LAK with a full core hole on r2SCAN geometries run on amorphous InGaZnO4 with a low mass density of 5.53 g cm⁻³, O atom (neighbours Ga at 1.82 Å (which has 4 O), Ga at 1.89 Å (3 O), In at 2.06 Å (5 O); 3.01 Å from the defect) at an O vacancy (charge 0; the missing O was bonded to 2 In, 1 Ga and 1 Zn; nearest metals Ga at 1.4 Å, Zn at 1.6 Å, In at 2.5 Å, In at 2.9 Å and Ga at 3.1 Å), 1 eV broadening, energies calibrated against the measured ZnO peak (remark: such values missed their lab check; a learned potential made the glass) finished: photon energy at which the O K-edge absorption cross section first reaches 0.25 Mb = 532.29 eV, centroid energy of the O K-edge absorption spectrum between 528 and 548 eV = 538.59 eV, O K-edge absorption peak energy (single peak) = 535.0 eV